When rhombohedral ZrSi6C7 [R3m] is calculated with r²SCAN+rVV10, the E_form is -0.25 eV atom⁻¹. We ran r²SCAN+rVV10 on monoclinic W2V2S5Te3 [Cm] and found that its E_form is -0.70 eV atom⁻¹. When trigonal CrMnSeTe [P3m1] is calculated with r²SCAN (remark: doubtful: it includes the strain energy of another functional's geometry), the E_form is 0.26 eV atom⁻¹. When tetragonal Rb2MnHgF6 [I4/mmm] is calculated with PBE+U, the E_form is -2.64 eV atom⁻¹. We ran LAK on rhombohedral TiMo [R-3m] and found that its E_form is 0.23 eV atom⁻¹. When rhombohedral MgZnO2 [R3m] is calculated with MACE-MPA-0 (machine-learned potential), the E_form is -2.16 eV atom⁻¹. When ScInAlN3 [P3m1] is calculated with MS2 (remark: doubtful: it includes the strain energy of another functional's geometry), the E_form is -0.95 eV atom⁻¹. We ran r²SCAN on tetragonal MgIn2TiO6 [P4/mmm] and found that its E_form is -1.93 eV atom⁻¹. When hexagonal VMoTe4 [P-6m2] is calculated with rev-vdW-DF2, the E_form is -0.28 eV atom⁻¹. We ran PBEsol+D3(BJ) on monoclinic Li2MgGeO4 (lithium magnesium germanate) [C2/m] and found that its E_form is -2.28 eV atom⁻¹. When trigonal ZrSn2S3Se3 [P3m1] is calculated with PBE+D3(BJ), the E_form is -0.80 eV atom⁻¹. When trigonal CuCdGaO3 [P3m1] is calculated with MACE-MPA-0 (machine-learned potential), the E_form is -1.11 eV atom⁻¹.